Calculated properties

ZrO2 in the tetragonal P42/nmc phase with 3.12% gallium and 3.12% niobium substitution on the cation sublattice, stress-free, one quasi-random Zr30GaNbO64 cell; r2SCAN+rVV10 (remark: this method missed its lab check); mean static dielectric constant at fixed strain: 50.5; minimum principal static dielectric constant (clamped, constant strain): 18.4; intermediate principal static dielectric constant at constant strain: 65.9; largest principal static relative permittivity ε^S: 67.1
gas-phase reaction AlClF2 → AlF2 + Cl; r2SCAN+rVV10//PBE0-D3(BJ) (remark: not checked against measurements); molar reaction enthalpy at 298 K: 477.7 kJ mol⁻¹
amorphous oxide with a metal composition of In:Ga:Zn = 2:1:1, O atom (neighbours Zn at 1.92 Å (which has 3 O), In at 2.10 Å (5 O), In at 2.12 Å (6 O); 2.68 Å from the defect) at interstitial H (charge -1; as H on metal; nearest metals Zn at 1.7 Å, Zn at 1.7 Å, In at 2.5 Å, Ga at 3.0 Å and Zn at 3.2 Å); r2SCAN (remark: such values missed their lab check; a learned potential made the glass; usually not the lowest form at this charge); ¹⁷O quadrupole coupling constant (C_Q): 4.77 MHz; EFG asymmetry parameter η: 0.47
Al(C2H5)3 adsorbed on Al-terminated θ-CuAl2(001) precovered with 6.2 C2H5 per nm², 1.46 nm² cell; rev-vdW-DF2 (remark: a rough estimate, and no saddle; the path's top lies elsewhere); molecular penetration barrier of the covering layer, gas-phase reference: 1.09 eV
hexagonal AsPtSr (space group P6_3/mmc, no. 194), r2SCAN structure; r2SCAN + Boltzmann transport with a constant relaxation time (remark: this method missed its lab check on Hall coefficients for a constant mean free path; so anisotropic that a polycrystal's value can lie far from the mean); normal Hall coefficient at 295 K (low field along a, negative for n-type conduction): 2.66 ×10⁻¹⁰ m³/C; ordinary Hall resistivity per unit field ρH/B at 295 K for weak B along c (negative for electron-like conduction): 5.23 ×10⁻¹⁰ m³/C; ordinary Hall coefficient R0 in the weak-field limit at 295 K, averaged over directions (negative for electron-like carriers): 3.52 ×10⁻¹⁰ m³/C
van der Waals stack of two oppositely oriented HfS2 monolayers in the AbC AcB arrangement, at +4% biaxial strain, sites lettered from the bottom, anions in capitals; optB86b-vdW (remark: not checked against measurements; sensitive to the choice of valence shells); vdW gap d_vdW (atomic plane to atomic plane): 3.032 Å
O segregant at the Σ3 (112)[1-10] STGB in bcc Mo, one solute atom per 0.73 nm²; r2SCAN (remark: only its sign was checked against measurements); ΔW_sep per solute atom (Rice-Wang), solute at the most stable site of either fracture surface, negative for embrittlement: -2.51 eV; change in the Griffith work of interfacial separation due to the solute (most stable site on either fracture surface): -0.55 J m-2
amorphous HfO2 with 6.7 OH per 100 Å² of surface, reaction Hacac → acac* + H* (by O-H scission; Hacac = acetylacetone (enol)), 1.19 nm² cell, gas at 10 Pa; transition-state theory on rev-vdW-DF2//r2SCAN+rVV10 (remark: this method missed its lab check on sticking probabilities; one patch of a glass that a learned potential made; with estimated vibrations); log10 k_fwd (k_fwd in s⁻¹, adsorbed reactant) at 250 °C: 10.7
InGaZnO4 with an amorphous structure, H on metal at an O vacancy holding two H (charge +2); LAK on r2SCAN geometries (remark: such values missed their lab check, which had only other elements; a learned potential made the glass; some sites aren't minima in HSE06; some sites include a lasting rearrangement of the glass); ²H quadrupole coupling e²qQ/h (C_Q), average magnitude over 15 sites: 0.055 MHz; smallest ²H NMR quadrupolar coupling magnitude C_Q in a set of 15 sites: 0.026 MHz; largest ²H NMR quadrupolar coupling magnitude C_Q in a set of 15 sites: 0.075 MHz; SD (1σ) of abs(C_Q) for ²H over 15 sites: 0.013 MHz; size of the quadrupole coupling C_Q of ²H (mean over the 4 sites where it's bonded to 2 In): 0.049 MHz; size of the quadrupole coupling C_Q of ²H (mean over the 4 sites where it's bonded to 1 In and 1 Ga): 0.059 MHz
α-quartz SiO2 (space group P3221), Ag on Si's site, charge 0, spin 1/2, about C2 symmetry, nucleus: Si with 4 O at 1.61 to 1.62 Å, 4.13 Å from the atom with the most spin, mean of 2 alike; PBEsol on HSE06 geometries (remark: HSE06, which gave the structure, may spread the hole too far; the isotropic part lacks core polarization); Fermi-contact hyperfine coupling a for silicon-29: -0.13 MHz; ²⁹Si dipolar hyperfine coupling T (A∥ = a_iso + 2T): -0.28 MHz
PtAl₂ (space group Fm3̄m), Cl atom occupying an Al lattice site; r2SCAN + defect scattering theory (remark: not checked against measurements; spin-orbit coupling would change it); specific residual resistivity (dilute limit): 11.2 μΩ cm per at.%
AlN(0001) with 3/4 ML NH2 and 1/4 ML NH3 on the top-layer Al atoms, bis(dimethylamino)dimethylsilane adsorbed, 1.00 nm² cell; transition-state theory on r2SCAN+rVV10 (remark: not checked against measurements; the polar slab has an unscreened field); molecular desorption activation energy from the local Arrhenius slope at 250 °C: 0.50 eV; log10 of the frequency factor for molecular desorption in s⁻¹ at 250 °C: 17.7; log10 of the molecular desorption rate constant in s⁻¹ at 150 °C: 11.7; log10 of the molecular desorption rate constant in s⁻¹ at 250 °C: 12.9